IrIn6Se2S (space group P1), Br substituting for Se (5-fold site), 1 in 6
functional: r²SCAN
substitution energy E_sub: -0.63 eV

Mo₂VZrN₄ (space group P2/m)
functional: GGA-PBEsol
electronic DOS in a window of about ±0.4 eV centered on the Fermi energy: 0.437 states/eV per atom

ZnCu₃Pt(001) surface (space group C2/m), 16.5 Å thick film
functional: PET-MAD-S 1.6 (machine-learned potential)
E_surf: 1.51 J/m2

Zn₄Sc₅Mg(101) surface (space group P4/mmm), 9.7 Å thick film
functional: BEEF-vdW
electronic DOS in a window of about ±0.2 eV centered on the Fermi energy: 1.265 states/eV per atom

Hf₂InCuO₆ (space group R3), neutral Hf vacancy (site 1 of 2), relative to the pure elements, supercell of 40 atoms
functional: rVV10
remark: doubtful: a missing or small moment may come from starting with too little spin, or none
formation enthalpy: 9.30 eV

Ni₂RuW (space group P4/mmm)
functional: HSEsol
K0: 316 GPa

V₂Cu₂O₇(010) surface (space group Fdd2), 5.1 Å thick film
functional: GGA-PBEsol
remark: not the ground state; doubtful: the cell isn't fully relaxed
E_surf: 0.40 J/m2

Cs₂TeOF₄ (space group Cmcm), neutral Cs vacancy (12-fold site), supercell of 32 atoms
functional: GGA-PBEsol
M_tot per cell: 1 Bohr magnetons
max. atomic spin moment ms: 0.124 Bohr magnetons

Al₂FeRu(110) surface (space group Fm3̄m), 6.2 Å thick film
functional: r²SCAN
computed energy band gap: 0.00 eV

RhFeTa₄(101) surface (space group P4/mcc), 3.9 Å thick film
functional: r²SCAN
E_vac − EF: 4.25 eV

Pd3Tl2S2 (space group R-3m)
functional: GGA-PBEsol
C33: 111.8 GPa
C44: 19.77 GPa
Hill-averaged Poisson ratio: 0.374
longitudinal acoustic velocity (polycrystalline average): 3.152 km s⁻¹
transverse acoustic velocity vT in polycrystalline form: 1.414 km s⁻¹
Debye temperature from elastic wave velocities: 176.7 K

InCuLu (space group P31m), substitutional Zr impurity at the Lu site, substituted fraction x = 1/9
functional: GGA-PBEsol
electronic DOS in a window of about ±0.4 eV centered on the Fermi energy: 0.406 states/eV per atom

Sc₄YN₅ (space group C2/m)
functional: r²SCAN
unit-cell edge length a: 10.77 Å
b lattice parameter: 3.246 Å
c lattice constant: 7.967 Å
density ρ: 4.639 g/cc
average nearest-neighbour interatomic distance: 2.236 Å
conventional unit-cell parameter β: 119.5 degrees

ZrF4 (space group P21/c), (001) surface, 7.7 Å film
functional: r²SCAN
E_surf: 0.66 J/m2

Ag₂BaGe₂(100) surface (space group I4/mmm), 9.1 Å thick film
functional: r2SCAN+SOC
E_vac − EF: 3.61 eV

Nb₄N₅ (space group I4/m), substitutional Na impurity at the Nb site, Na doping level: 6.25%
functional: r²SCAN
electronic DOS in a window of about ±0.4 eV centered on the Fermi energy: 0.183 states/eV per atom